crystal & system & theory & remark & result \\
\hline
CaMgSi$_{2}$O$_{6}$ in the amorphous state & one H2O molecule, at one cell's bottleneck, in a ring of 3 Mg, 2 Si and 5 O atoms, centred 1.52 Å from the nearest atom of the undisturbed glass, closest contact H to O 1.54 Å, at the transition state & r2SCAN+rVV10 & a learned potential made the glass; bonds of the glass change; for the intact gas, which may also react with the glass; one of the path's saddles is unconfirmed, so the barrier may be too low; a lower path may be missing & 7th highest guest harmonic frequency in the frozen-host approximation 400 cm-1; 8th highest guest harmonic frequency in the frozen-host approximation 380 cm-1 \\
Zr$_{2}$Al$_{2}$O$_{7}$ in the amorphous state & one Kr atom, at one cell's lowest site, centred 2.4 Å from the nearest atom of the undisturbed glass, closest contact Kr to O 2.73 Å, at rest & r2SCAN+rVV10 & a learned potential made the glass; bonds of the glass change & highest harmonic normal-mode frequency of the gas species with the glass network fixed 180 cm-1; harmonic wavenumber ν̃ of the 2nd highest guest mode in a rigid glass matrix 140 cm-1; 3rd highest harmonic vibrational wavenumber of the guest in the rigid glass 120 cm-1 \\